Calculated properties

- a-HfO2 with each replaced O exchanged for 2 F, 10.0 per nm², starting from the bare surface, recoil ejection of HfF from the surface, kick along the outward normal to the group HfF as a whole with ligands that it shared with its neighbours, which has 5 Hf-O, 2 Hf-F and 1 F-Hf bonds to the surface and whose Hf lies 3.97 Å below the highest atom, 1.19 nm² cell at 0 K, one trajectory after a recoil of 21.07 eV, the departing fragment being the kicked atoms with any ligands that hung on them, less any that have broken away: r2SCAN molecular dynamics (remark: may be off, as the trajectory didn't conserve energy well; a learned potential made the glass) elevation gain of the departing fragment at 13.11 fs 0.58 angstrom, elevation gain of the departing fragment at 23.89 fs 1.02 angstrom, elevation gain of the departing fragment at 38.15 fs 1.53 angstrom, elevation gain of the departing fragment at 53.73 fs 2.04 angstrom, elevation gain of the departing fragment at 71.16 fs 2.55 angstrom, elevation gain of the departing fragment at 87.93 fs 3.00 angstrom